Computed values

crystal & space group & system & functional & min(E$_{T}$ − E$_{V}$, E$_{C}$ − E$_{T}$) for the deepest defect level in HSE06 [eV] \\
\hline
Cd5ZnO6 & C2/m & interstitial Cu & the study of a defect in HSE06 (with r²SCAN's lattice and size correction) & 0.26 \\